| formula | symmetry | case | functional | remark | substitution energy E_sub [eV] |
|---|---|---|---|---|---|
| Al3ZnAg4Ca2 | P-4m2 | Au substitutional on Ag (site 3 of 3), 1-in-16 replacement | r²SCAN | - | -1.19 |
| L12 SnNi3 | - | Lu substitutional on Sn, 1-in-8 replacement | r2SCAN+rVV10+SOC | - | -0.41 |
| rutile-type RuO2 | - | As substitutional on Ru, 1-in-8 replacement | vdW-DF2 | doubtful: it includes the strain energy of another functional's geometry | 1.18 |
| Mn2NbZr | Fm-3m | Ta substitutional on Nb, 1-in-8 replacement | PET-OMat-S (machine-learned potential) | - | -0.23 |
| MAX-phase GaTa2C | - | Y substitutional on Ta, 1-in-16 replacement | optPBE-vdW | - | 0.12 |
| V2W3C2N3 | P3m1 | B substituting for N (next to 6 W), 1 in 12 | BEEF-vdW | doubtful: it includes the strain energy of another functional's geometry | -0.09 |
| Pt2Cu5Zn | Pbam | Ga substituting for Cu (site 3 of 3), 1 in 20 | optB86b-vdW | doubtful: it includes the strain energy of another functional's geometry | -0.78 |
| YScN2 | P-3m1 | C substituting for N (next to 6 Y), 1 in 24 | MACE-MPA-0+D3(BJ) (machine-learned potential) | - | 4.02 |